First-principles data

hydroxylated Al$_2$O$_3$(0001) of the α phase, with 15.3 bridging OH groups per nm², reaction O-H* + As(NMe2)3 → O-As(NMe2)2* + HNMe2 (first ligand exchange), 1.37 nm² cell by r²SCAN+rVV10 → As–O interatomic distance for the new bond in the product structure 1.78 Å